Calculated properties

Sn2RuHf6 (P-62m) by r²SCAN => real part of the relative permittivity at 633 nm 3.1, ε″(633 nm) 19
Zn5Nd (P6/mmm) by r²SCAN => formation energy from the elements -0.4 eV/atom
La3AsSe6 (Cmc21) by HSE06 => calculated E_g^dir 2.27 eV, calculated fundamental gap including spin–orbit effects 2.01 eV
Ga4Pd3TiY2 (P-4m2) by r²SCAN => mean Y Bader volume 16.2 Å3, mean Ti Bader volume 12.2 Å3, mean Pd Bader volume 23.1 Å3, mean Ga Bader volume 18.0 Å3
GdZrAu2Ga2 (P-6m2) by r²SCAN => gold 5d occupation number per atom 9.5, barycentre of the filled part of the Au 5d band referenced to the Fermi energy -5.37 eV, gallium 4s occupation number per atom 1.2, barycentre of the filled part of the Ga 4s band referenced to the Fermi energy -6.98 eV, gallium 4p occupation number per atom 2.5, barycentre of the filled part of the Ga 4p band referenced to the Fermi energy -3.00 eV
Al2Rh5As (Pbam) by r²SCAN => CIE L* 81, CIELAB a* -1, CIE 1976 b* coordinate 1, chroma C* 2
Rh3Ni2Ca (P6/mmm) by r²SCAN => bare Drude plasma energy 5.00 eV, minimum Drude plasma frequency over polarization directions 4.34 eV, position of the lowest plasmon resonance 9.41 eV, plasmonic figure of merit −ε′/ε″ at 633 nm 0.61, total solar absorptance of an opaque surface 27 %, T_vis of a 10 nm film 16 %
Nb5Mo3 (P4/mmm) by r²SCAN => d_NN(Nb–Mo) 2.76 angstrom
In2Ag9Ca3 (Immm) by r²SCAN => average Ca Bader charge 1.44 e, average Ag Bader charge -0.50 e, average In Bader charge 0.09 e
NbNa7P4 (Pmn21) by r2SCAN shifted to the HSE06 gap => zero-frequency electronic refractive index 2.65, ion-clamped dielectric constant 7.05, refractive index n (λ = 589 nm) 3.54, Δn (long-wavelength limit) 0.044, birefringence value (Δn) at λ = 589 nm 0.166, direct optical absorption onset E_onset at 1 μm⁻¹ 2.01 eV
C6H28As4N2O20Zn4 (P-1) by r2SCAN+rVV10 => effective mass of holes in a direction inclined at 11° to [1−10] 9.0 m₀, effective mass of holes in a direction inclined at 22° to [110] 10 m₀
PuLiRbCl6 (P-31c) by r2SCAN+rVV10 => magnetic polarization J 0.17 T